First-principles data

| formula | case | functional | remark | stable charge across the gap of amorphous HfO2 [e] |
|---|---|---|---|---|
| an O vacancy with added 2 F near the interface of amorphous HfO2 on amorphous SiO2 | 0.8 Å into the amorphous SiO2 from interface 1 | HSE06 | one site in one model; shallow levels aren't counted | 0.00 |
| oxygen vacancy with incorporated fluorine near the interface between amorphous HfO2 and the amorphous Al2O3 beneath it | a-HfO2 side of interface 1, d = 0.9 Å | r2SCAN | one site in one model; shallow levels aren't counted | 1 |